DFT results

Within r2SCAN meta-GGA, B8 MgTe ((11$\bar{2}$0) plane strained biaxially by -3%) (remark: without LO-TO splitting) is found to have a highest phonon wavenumber at q = 0 (without LO–TO splitting) of 325 cm-1.

Within r2SCAN meta-GGA, Fe$_2$La$_2$Si$_2$C (C2/m, No. 12) is found to have a mean separation ⟨d⟩ between silicon and its 3 closest neighbors of 2.278 Å.

Ge$_3$C (R$\bar{3}$m, No. 166) was studied in r2SCAN meta-GGA (remark: without LO-TO splitting), where its highest phonon wavenumber at q = 0 (without LO–TO splitting) equals 651 cm-1.

Within MACE-MPA-0 (machine-learned potential), DyRuSi$_3$ (dysprosium ruthenium silicide) (I4mm, No. 107) is found to have a formation enthalpy of -0.66 eV/atom.

Ba$_2$HFCl$_2$ (P$\bar{4}$m2, No. 115) was studied in r2SCAN meta-GGA, where its calculated density equals 4.340 g cm⁻³, its ⟨d$_{NN}$⟩ equals 2.843 Å, its unit-cell edge length a equals 4.406 Å, its length of lattice vector c equals 7.205 Å and its average distance from the Cl site to its 9 nearest neighbors equals 3.299 Å.

Within PET-MAD-S 1.6 (machine-learned potential), AlIn$_5$As$_3$Sb$_3$ (P3m1, No. 156) is found to have a softest optical mode frequency at q = 0 (negative if unstable) of 24.93 cm-1.

Within rVV10, ZrHfS$_2$Te$_2$ (P$\bar{3}$m1, No. 164) ((0001) plane strained biaxially by +1%) is found to have a mean density of states in a window of roughly ±0.2 eV centred on E$_F$ of 0.341 states/eV per atom, a ΔE vs. the undeformed cell of 1.974 meV per atom and a mean in-plane stress (negative in compression) of 1.141 GPa.

Rh10SnPb (C2/m) (+2% uniaxial strain along [100]) was studied in WC, where its mean density of states in a window of roughly ±0.4 eV centred on E$_F$ equals 1.278 states/eV per atom.

Al$_2$Cu$_2$Pd$_2$TiNb (P$\bar{4}$m2, No. 115) was studied in DFT (PBEsol), where its volume per atom equals 14.3 Å³/atom.

PbO (lead oxide) (Imm2, No. 44) was studied in B1WC, where its calculated band gap equals 2.06 eV. Experimentally, PbO (phase not stated) has a band gap of 2.76 eV.

Within PET-OMAD-S (machine-learned potential), SrAuZnGa$_2$ intermetallic (I$\bar{4}$m2, No. 119) is found to have a volume per atom of 20.3 Å³/atom.

Within r2SCAN meta-GGA, Pb$_3$Zn$_2$S$_3$Se$_2$ (R$\bar{3}$m, No. 166) is found to have a formation enthalpy of -0.60 eV/atom.